{"compound": "ZrBeSi", "space_group": "P63/mmc", "system": "+1.5% biaxial strain in the (10-10) plane", "method": "r²SCAN", "atomic volume [A^3/atom]": 15}
{"compound": "PtS2Se2Sn", "space_group": "P3m1", "system": "+2.4% uniaxial strain along [1-100]", "method": "HSE06@PBE", "calculated E_gap [eV]": 0.8}